Computed values

compound & symmetry & method & result \\
\hline
BiMnRhSe4 & P21/m & r2SCAN+rVV10 & calculated energy band gap 0.57 eV \\
Ta$_3$B & R$\bar{3}$c & DFT-r2SCAN & net spin moment 0.00 μB per atom \\
NiV$_2$H$_6$ & I4/mmm & DFT-r2SCAN & bulk modulus 139 GPa \\
(100)-oriented KAgNO$_3$F surface & P2$_1$2$_1$2$_1$ & DFT-r2SCAN & surface energy 0.29 J m⁻² \\
Y$_4$SbO$_4$I & C2/m & DFT-r2SCAN & formation energy from the elements -3.08 eV/atom \\
NiGeRuO$_5$ & P$\bar{1}$ & r2SCAN+U & formation energy from the elements -1.45 eV/atom \\
Y$_2$CaPo$_4$ & P2/c & r2SCAN+rVV10 & bulk modulus 32 GPa \\
Ta$_2$Cd$_4$O$_9$ & P$\bar{3}$c1 & an optimally tuned hybrid (PBE-based, with a spin-orbit correction) & calculated difference between the minimum direct gap and the fundamental gap with the optimally tuned hybrid functional 0.03 eV \\